First-principles data

Crystal & Space group & System & Functional & Remark & Ta-rich equilibrium activation enthalpy of diffusion via V_Ta, with its most stable site as the zero of energy [eV] & C-rich equilibrium activation enthalpy of diffusion via V_Ta, with its most stable site as the zero of energy [eV] \\
\hline
trigonal Ta2C (ditantalum carbide) & P-3m1 & solute Sc atoms, rich limits from the elemental reference phases or the onset of spontaneous vacancy formation, neglecting secondary compound phases & r²SCAN & this method missed its lab check & 8.68 & 7.58 \\